{"formula": "atomic O adsorbed on hydroxylated MgO(111), with 13.1 bridging OH per nm²", "case": "at an adsorbate coverage of 1.09 per square nanometre", "xc": "rev-vdW-DF2//r²SCAN+rVV10", "remark": "not checked against measurements; at best metastable, as a reacted form is lower in r2SCAN+rVV10", "electronic adsorption energy ΔE_ads, exothermic negative [eV]": -1.35, "E(adsorbate/surface) − E(surface) − ½E(O2) [eV]": 1.73}
{"formula": "bilayer of α-In2Se3 (fourfold side down) on α-In2Se3 (fourfold side up) midway between AcBbA BcCaB and AcBbA CaAbC stacking", "case": "anion sites in capitals, lowest plane first, at a biaxial strain of -2%", "xc": "optB86b-vdW", "remark": "not checked against measurements; a layer's own planes slip at some shifts, so it may keep its form only by symmetry; sensitive to the choice of valence shells", "relative stacking energy ΔE (reference: AcBbA BcCaB) [meV per unit cell]": 18.24, "interlayer gap Δz between the interfacial atomic planes [angstrom]": 3.190}
{"formula": "isolated neutral F–In atom pair", "case": "zero of energy at infinitely separated atoms, lowest electronic state obtained", "xc": "scalar-relativistic LDA", "remark": "not checked against measurements", "V(r = 0.5 Å) [eV]": 877.8, "V(r = 0.6 Å) [eV]": 488.0, "V(r = 0.7 Å) [eV]": 285.3, "V(r = 0.8 Å) [eV]": 173.6, "V(r = 0.9 Å) [eV]": 108.6, "V(r = 1 Å) [eV]": 68.05}
{"formula": "the reaction Rh(cyclo[CH2CHCHCHCHCH])* → Rh* + cyclo[CH2CHCHCHCHCH]* on Rh(211)", "xc": "optB88-vdW//rev-vdW-DF2", "remark": "the same calculation in rev-vdW-DF2 missed its lab check", "forward activation barrier from the adsorbed reactant [eV]": 0.59}
{"formula": "amorphous In-Ga-Zn oxide (In:Ga:Zn = 4:2:3)", "case": "O atom (bonded to 2 In and 2 Zn; 2.58 Å from the defect) at an O vacancy holding two H (charge 0; as two H on metals; the missing O was bonded to 3 In; nearest metals In at 1.9 Å, In at 2.2 Å, In at 2.3 Å, Zn at 2.9 Å and Zn at 3.2 Å)", "xc": "r2SCAN", "remark": "not checked against measurements; a learned potential made the glass; with the core hole its sign may differ", "initial-state contribution to the O 1s binding energy shift from the average over O atoms in the defect-free film [eV]": 0.01, "change in the atom's initial-state O 1s binding energy on introducing the defect [eV]": 0.09}
{"formula": "the gas-phase reaction SiH3Br → SiH2 + HBr", "xc": "RPBE//ωB97M-V", "remark": "the same calculation in ωB97M-V missed its lab check on main-group barriers; the saddle lies below the separated products", "one-step enthalpy of activation, 298 K [kJ mol⁻¹]": 259.3}
{"formula": "reaction of adsorbed N,N'-dimethylacetamidinate with adsorbed CH3OH to give adsorbed N,N'-dimethylacetamidine and adsorbed CH3O on Ru(10-11)", "case": "HMe-amd: N,N'-dimethylacetamidine, Me-amd: N,N'-dimethylacetamidinate", "xc": "r²SCAN+rVV10//rev-vdW-DF2", "remark": "not checked against measurements", "ΔE_r (each adsorbed species calculated separately) [eV]": -0.51}
{"formula": "aqueous equilibrium [AuI2]⁻ + I⁻ ⇌ [AuI3]²⁻", "xc": "DLPNO-CCSD(T)/CBS//B3LYP-D4 plus ωB97M-V/SMD solvation with no outer waters", "remark": "the same calculation in ωB97M-V/SMD missed its lab check; the method's mean absolute error on like measurements is 9.5 log units", "log10 of the complex formation constant at 25 °C": -6.9}
{"formula": "gas-phase reaction In(NEt2)3 + H2S → In(NEt2)2(SH) + HNEt2", "xc": "transition-state theory on ωB97M(2)//ωB97M-V", "remark": "not checked against measurements; the reactants first form a complex; the barrier from the reactants' complex may be much higher", "log10 of the pseudo-first-order rate coefficient (s⁻¹) at 200 °C under 100 Pa of the co-reactant": 3.5, "log10 of the pseudo-first-order rate coefficient (s⁻¹) at 300 °C under 100 Pa of the co-reactant": 3.1, "log10 of the pseudo-first-order rate coefficient (s⁻¹) at 400 °C under 100 Pa of the co-reactant": 2.8}
{"formula": "Zr", "sg": "P63/mmc", "case": "interstitial H, under 1 bar of H2, if no compound forms", "xc": "PBEsol on rescaled r²SCAN geometries", "remark": "beyond the dilute limit, so only a formal value", "log₁₀ c_eq (dissolved H atoms per host atom, T = 100 °C)": 4.7, "log₁₀ c_eq (dissolved H atoms per host atom, T = 400 °C)": 1.2, "log₁₀ c_eq (dissolved H atoms per host atom, T = 800 °C)": -0.3}
{"formula": "bare Cu(111)", "case": "methoxo(methyl)bis(methylcyclopentadienyl)hafnium adsorbed on a full inhibitor layer of aniline (bound by aniline → C6H6N* + ½ H2; 5.4 per nm²), less one molecule per cell,, 1.48 nm² cell, gas at 10 Pa", "xc": "transition-state theory on optB88-vdW//r²SCAN+rVV10", "remark": "not checked against measurements; with estimated vibrations", "base-10 logarithm of the equilibrium fractional coverage of the intact adsorbate at 250 °C, without reactions": -7.7}
{"formula": "dissociative (e,2e) ionization of gas-phase AcOH to OH⁺ and neutral CH3CO", "case": "parent molecule: acetic acid", "xc": "ωB97M-V//ωB97X-D3(BJ)", "reaction threshold energy from thermochemistry at 0 K [eV]": 17.63}
{"formula": "[Zn(C6H5O7)(H2O)3]⁻(aq)", "case": "octahedral, singlet, ligand bound by 1 alcohol OH and 2 carboxyl O, protonated at coordinated alcohol O; ligand, in any protonation state: citrate", "xc": "ωB97M-V/SMD//B3LYP-D4 with no outer waters", "Wiberg bond order, Zn–carboxyl O (minimum)": 0.12, "largest Wiberg bond index between Zn and a carboxyl O of the ligand": 0.13, "Wiberg bond order from Zn to the ligand's alcohol OH": 0.10, "lowest Zn–OH2 Wiberg bond index": 0.10, "maximum Zn–OH₂ Wiberg bond index": 0.11}
{"formula": "a-Si3N4 surface at coverages of 4.3 nm⁻² for F and 4.3 nm⁻² for NH", "case": "reaction N-H* + HfCp(NMe2)3 → N-Hf(C5H5)(NMe2)2* + HNMe2 (HfCp(NMe2)3 = (cyclopentadienyl)tris(dimethylamido)hafnium), supercell area of 1.16 nm²", "xc": "ωB97M-V//r²SCAN+rVV10", "remark": "r2SCAN+rVV10 missed its lab check on barriers; crowded by its periodic images; its edge-sharing tetrahedra may be unusually reactive; one patch of a glass that a learned potential made; other bonds change too; the slab has a lower form", "ΔE_TS (vs. separated reactants) [eV]": -0.57}
{"formula": "isolated neutral Mn–Sr atom pair", "case": "zero of energy at infinitely separated atoms, lowest electronic state obtained", "xc": "scalar-relativistic Hartree-Fock", "remark": "not checked against measurements", "V(r = 0.25 Å) [eV]": 9815.3, "V(r = 0.3 Å) [eV]": 6511.8, "V(r = 0.35 Å) [eV]": 4355.4, "V(r = 0.4 Å) [eV]": 2994.0, "V(r = 0.45 Å) [eV]": 2144.2, "V(r = 0.5 Å) [eV]": 1582.0}
{"formula": "amorphous InGaZnO4", "case": "Zn atom (bonded to 4 O; 2.23 Å from the defect) at interstitial H (charge -1; as a hydroxyl; nearest metals Zn at 2.2 Å, Ga at 2.2 Å, Ga at 2.6 Å, Zn at 2.8 Å and In at 3.1 Å)", "xc": "HSE06 on r²SCAN geometries", "remark": "such values missed their lab check; a learned potential made the glass; metals trap two of the electrons, and in HSE06 such forms are almost never as stable as charge +1; includes a lasting rearrangement of the glass", "zinc-67 quadrupolar coupling C_Q [MHz]": 18.5}
{"formula": "otherwise H-passivated Si(001)-2×1 surface", "case": "reaction SiH3Cl(g) → SiH2Cl* + H* (dissociative adsorption) at the two atoms of one dimer (bare Si and bare Si), surface supercell of 2.36 nm²", "xc": "HSE06-D3(BJ)//r²SCAN+rVV10", "remark": "r2SCAN+rVV10 missed its lab check on barriers", "activation barrier from the adsorbed state [eV]": 0.06, "relative energy of the transition state (zero = separated reactants) [eV]": -0.51, "reverse activation energy [eV]": 2.05}
{"formula": "outward diffusion of F at the Mo(110) surface", "case": "the most weakly bound atom of an adsorbed layer of 5.3 F atoms/nm² (3 per cell), with the others left on the surface, from its most stable site 2.15 to 4.3 Å deep to that on the surface", "xc": "r²SCAN+rVV10 on rescaled rev-vdW-DF2 geometries", "remark": "not checked against measurements; the saddle leads to a state with another adatom moved", "overall ΔE‡ (no ZPE correction) [eV]": 0.76}
{"formula": "clean NiAl(110) surface", "case": "surface Ni atom (bonded to 6 Al and 3 Ni, and to C of the adsorbate; 0.1 Å below the adsorbate-free surface's top heavy atom; one of 2 alike) beside reacted Cr(CO)6 (split into C5CrO5 (on Al and Ni) and CO (on Ni)), surface concentration Γ = 1.08 nm⁻²", "xc": "r²SCAN on r²SCAN+rVV10 geometries", "remark": "other products may be lower", "ground-state Bader charge of Ni [e]": -1.16, "QTAIM charge of Ni in the presence of the core hole, including the hole's charge [e]": -0.56, "highest minus lowest initial-state Ni 2p3/2 core-level shift (CLS) among like atoms [eV]": 0.08}
{"formula": "BCl3···CH3CH(CH3)OH precursor complex on the gas-phase protolysis pathway to BCl2OCH(CH3)2 + HCl", "case": "in the singlet electronic state", "xc": "ωB97X-D3(BJ)", "length of the B–Cl bond that is cleaved in the reaction [angstrom]": 1.82, "Mayer bond order (MBO) of the B–Cl bond cleaved during the reaction": 1.18, "length of the H–O bond that is cleaved in the reaction [angstrom]": 0.97, "Mayer bond order (MBO) of the H–O bond cleaved during the reaction": 0.90, "r_B–O (bond formed during the reaction) [angstrom]": 1.59, "Mayer bond order of the new B–O bond made by the reaction": 0.73}
{"formula": "antipolar orthorhombic (Pbca) Hf0.5Zr0.5O2 with Y on 6.25% of the cation sites and compensating vacancies on 1.56% of the O sites", "case": "clamped to the polar phase's (001) plane at -3% biaxial strain, in its own lowest orientation, one quasi-random Hf15Zr15Y2O63 cell", "xc": "r2SCAN", "remark": "not checked against measurements", "shortest axis of the pseudocubic unit cell [angstrom]": 4.915, "b_pc (a_pc ≤ b_pc ≤ c_pc) [angstrom]": 5.120, "longest cell edge in the pseudocubic setting [angstrom]": 5.312}
{"formula": "BiPdTe", "sg": "P213", "case": "r2SCAN structure", "xc": "LAK + Boltzmann transport with a constant relaxation time", "remark": "the same calculation in r2SCAN missed its lab check on Hall coefficients for a constant mean free path; without dispersion, so weakly bound layers or chains may lie too far apart; the mean Hall coefficient's sign depends on the scattering that is assumed", "295 K ordinary Hall coeff. (low field, − for electrons, + for holes) [×10⁻¹⁰ m³/C]": -2.05}
{"formula": "single Ru adatom on Sb-substituted Co(0001) (Sb in 1/4 of the top layer)", "xc": "transition-state theory on RPBE", "remark": "not checked against measurements; the adatom is metastable, as it's lower once it enters or rearranges the surface; the added element's arrangement is assumed; the prefactor is assumed, and may be tenfold off", "per-path rate constant for adatom exchange with a surface atom at 25 °C [s⁻¹]": 380, "per-path rate constant for adatom exchange with a surface atom at 100 °C [s⁻¹]": 32000, "per-path rate constant for adatom exchange with a surface atom at 250 °C [s⁻¹]": 5e+06, "per-path rate constant for adatom exchange with a surface atom at 400 °C [s⁻¹]": 8.3e+07}
{"formula": "5-layer MoS2 with AbA BcB AbA BaB AcA stacking", "case": "bottom-up stacking notation, uppercase anions", "xc": "HSE06 on r²SCAN+rVV10 geometries", "remark": "not checked against measurements", "CB edge position (K point) vs. top vacuum level [eV]": -4.269, "contribution of layer 1 from the bottom to the conduction band minimum [%]": 0.00, "contribution of layer 2 from the bottom to the conduction band minimum [%]": 0.00, "contribution of layer 3 from the bottom to the conduction band minimum [%]": 50, "contribution of layer 4 from the bottom to the conduction band minimum [%]": 50, "contribution of layer 5 from the bottom to the conduction band minimum [%]": 0.00}
{"formula": "gaseous POI2", "case": "name: diiodooxophosphorus", "xc": "r²SCAN-D4//ωB97X-D3(BJ)", "remark": "not checked against measurements", "VIE [eV]": 8.94, "first adiabatic ionization energy [eV]": 8.29, "EA_v [eV]": 2.79, "EA_ad [eV]": 3.63, "E(neutral) − E(anion) at the anion's equilibrium geometry [eV]": 3.85}
{"formula": "NiCl2(10-14)", "case": "top Ni atom (originally bonded to 5 Cl) carrying 2 CH3 (the surface has 2 Cl fewer), cell area 1.44 nm²", "xc": "r²SCAN+rVV10", "remark": "includes a rearrangement of the surface", "Bader net atomic charge (NAC) of Ni [e]": 0.66, "Σq_Bader over the ligands [e]": -0.41, "outward atomic displacement of Ni [angstrom]": 0.17, "shortest Ni–surface bond length [angstrom]": 2.29, "number of unbroken bonds between the Ni atom and the surface": 2}
{"formula": "rs-Al0.75Sc0.25N with 2.08 cation% La", "case": "cell and ions relaxed to zero stress, single Al35Sc12LaN48 SQS cell", "xc": "r²SCAN+rVV10", "remark": "the same calculation in HSE06 missed its lab check", "calculated bandgap energy (counting any defect levels) [eV]": 1.68}
{"formula": "amorphous Ga2O3", "case": "O atom (bonded to 3 Ga; 2.37 Å from the defect) at an O vacancy (charge +2; the missing O was bonded to 3 Ga; nearest metals Ga at 2.4 Å, Ga at 2.4 Å, Ga at 3.0 Å, Ga at 3.2 Å and Ga at 3.5 Å)", "xc": "HSE06 on r²SCAN geometries", "remark": "such values missed their lab check; a learned potential made the glass; includes a lasting rearrangement of the glass", "C_Q (e²qQ/h) of ¹⁷O [MHz]": 5.69}
{"formula": "a-In–Ga–Zn–O with cation ratio In:Ga:Zn = 2:1:2", "case": "Zn atom (bonded to 4 O at 1.95 to 2.03 Å), undefected host, quenched structure no. 4", "xc": "r²SCAN with semicore states", "remark": "such values missed their lab check; a learned potential made the glass", "zinc-67 quadrupolar coupling C_Q [MHz]": -18.6}
{"formula": "short-circuited RuAl(001)/Al0.67Sc0.33N(0001)/RuAl(001) capacitor with a wurtzite film and Al-terminated electrodes", "case": "8 cation planes thick, ordered alloy with zigzag chains of the rarer cation, CsCl-type RuAl strained to fit the film, abrupt single-domain model, at the interface that the polarization points toward", "xc": "r²SCAN+rVV10", "remark": "not checked against measurements; the electrode is strained by up to 5.5%", "N_contacts/A for Sc(film)–Ru(electrode) [per nm²]": 1.2, "minimum distance between Sc in the film and Ru in the electrode [angstrom]": 3.73, "average Sc(film)–Ru(electrode) bond length [angstrom]": 3.73}
{"formula": "the gas-phase insertion RhCl(PF3)2 + SiF2 → Rh(SiClF2)(PF3)2", "xc": "PBE0-D3(BJ)//ωB97X-D3(BJ)", "remark": "the same calculation in ωB97M-V missed its lab check on transition metals' reaction enthalpies; the bond is only partly broken in the product", "enthalpy of reaction at 298 K [kJ mol⁻¹]": -226.3}
{"formula": "initially clean RuAl(110) after adsorption of 8.0 Cl atoms per nm²", "case": "cell area 1.00 nm²", "xc": "rev-vdW-DF2//r²SCAN+rVV10", "remark": "r2SCAN+rVV10 missed its lab check on level shifts; r2SCAN+rVV10's magnetism here may be an artefact", "E_vac − E_F [eV]": 5.01, "change in work function from the unmodified surface [eV]": 0.09}